Calculated properties

Calculations on NiCo2Mn3 [P-3m1] with DFT (r2SCAN) (remark: doubtful: it includes the strain energy of another functional's geometry) yield a ΔEf of -0.23 eV atom⁻¹.

With DFT (PBEsol), we obtain for InPt3 [Pm-3m] (lattice fixed to that of Ag3In) a lowest optical-branch frequency at the BZ center (negative for an imaginary mode) of 68.53 1/cm.

With DFT (PBE), we obtain for ordered HfVSi1.5Ge0.5 [Pm] a ΔEf of -0.48 eV atom⁻¹.

With DFT-LDA, we obtain for AgNi [P4/mmm] (+2.4% uniaxial strain along [001]) a calculated bandgap energy of 0.00 eV.

With DFT-LDA, we obtain for a sheet of SnTiSe4 (biaxial in-plane strain ε = +4.8%) (remark: doubtful) a DOS near EF (about ±0.2 eV) of 0.307 states/eV per atom.

With TPSS, we obtain for TaCo3Li2O8 [R-3m] a calculated bandgap energy of 1.08 eV.

Calculations on Al2GaPAs2 [P3m1] with HSE06@PBE yield a calculated bandgap energy of 1.89 eV.

Calculations on NbCoSe4 [P-6m2] with rev-vdW-DF2 yield a crystallographic density Dx of 6.596 g/cm3, a mean NN distance of 2.497 Å, a lattice parameter along the a axis of 3.434 Å, a unit-cell edge length c of 11.53 Å and a ⟨d⟩ from the Co site to its 6 NNs of 2.391 Å.